Simulation summary

With r2SCAN, we obtain for tetragonal PtMgTeO6 (space group P42nm) a formation energy of -1.40 eV per atom. Calculations on hexagonal Bi2Sr3Na3P (space group P-62m) with r²SCAN+rVV10 yield a formation energy of -0.92 eV per atom.